DFT results

reaction Ru(Me-amd)2(CO)2* + O* → Ru(Me-amd)2(CO)* + CO2* on Ru(10-15) precovered with 5.9 O per nm², 1.69 nm² cell, Me-amd: N,N'-dimethylacetamidinate by rev-vdW-DF2 (remark: the layer rearranges into a higher form than its reference, and a lower one may exist; the search may have missed a lower arrangement of the layer; the barrier may be too low, as DFT didn't follow the whole path; DFT didn't follow the whole path) -> Ru–C distance in the transition state, breaking bond 2.04 Å, transition-state C–O distance for the bond being formed 1.92 Å, absolute value of the transition-state imaginary frequency, frozen slab 447 cm-1, q_Bader(ads) at the TS -1.09 e, change in forward activation energy on including zero-point energy 0.00 eV